DFT results

- germanium, iridium substitutional, electrically neutral, paramagnetic with 1 unpaired e⁻: r2SCAN meta-GGA on-site IFC of Ir (softest axis) 16.8 eV/Å², Ir self-force constant in the principal direction of intermediate stiffness 16.8 eV/Å², on-site IFC of Ir (stiffest axis) 18.4 eV/Å²